Simulation summary

compound & case & method & Wiberg bond index between Mn and the ring N of the ligand & lowest Wiberg index between manganese and an aqua ligand & maximum manganese–water bond order (Wiberg) \\
\hline
[Mn(C3H4N2)(H2O)5]²⁺ dissolved in water & octahedral, sextet, ligand bound by 1 ring N, protonated at ring N; ligand, in any protonation state: pyrazole & ωB97M-V/SMD//B3LYP-D4 with no outer waters & 0.21 & 0.14 & 0.15 \\